compound  symmetry  system  functional  remark  result
wurtzite GaN  P63mc  Mg on Ga's site next to a vacancy of N, charge +1, spin 1/2, about Cs symmetry, nucleus: Ga with 3 N at 1.89 Å, 3.55 Å from the atom with the most spin  HSE06 hybrid DFT  this charge is never the stable one  ⁶⁹Ga nuclear quadrupole coupling eQV_zz/h 89.4 MHz; asymmetry parameter η 0.02; site spin magnetisation (Voronoi-cell integration) 0.138 electrons; integrated s spin density inside the atomic PAW sphere 0.001 electrons; p-orbital spin population in the atom's PAW sphere 0.031 electrons; d contribution to the site's PAW-sphere spin magnetisation 0.007 electrons
IGZO  #10  Ga-N pair (Ga_{Zn}–N_{O}), Ga and Zn ordered in rows, charge +1, spin 1/2, on the O site with 2 Ga and 2 Zn at a mean 2.03 Å, about Cs symmetry, nucleus: Ga with 3 O at 1.86 to 1.91 Å and 1 N at 1.93 Å, part of the defect, 1.93 Å from the atom with the most spin  PBEsol on HSE06 geometries  -  ⁶⁹Ga nuclear quadrupole coupling eQV_zz/h 16.6 MHz; site spin magnetisation (Voronoi-cell integration) -0.004 electrons
beta-Ga2O3  C2/m  Co on Ga's site, charge +1, spin 1/2, on the Ga site with 6 O at a mean 2.00 Å, about Cs symmetry, nucleus: Ga with 4 O at 1.82 to 1.90 Å, 3.3 Å from the atom with the most spin  DD-PBE0 on HSE06 geometries  -  ⁶⁹Ga nuclear quadrupole coupling eQV_zz/h 18.4 MHz; site spin magnetisation (Voronoi-cell integration) 0.002 electrons